DFT results

[r²SCAN+rVV10] an α-In2Se3-type monolayer of AlInSe2Te (Se-Al-Te-In-Se from the bottom), relaxed from a polar start, fourfold metal below and sixfold above (remark: not checked against measurements; another form is lower than the polar one): Al–Se bond length at 4-coordinated Al = 2.52 angstrom, Al–Te bond length at 4-coordinated Al = 2.52 angstrom, In–Se bond length at 6-coordinated In = 2.66 angstrom, In–Te bond length at 6-coordinated In = 3.01 angstrom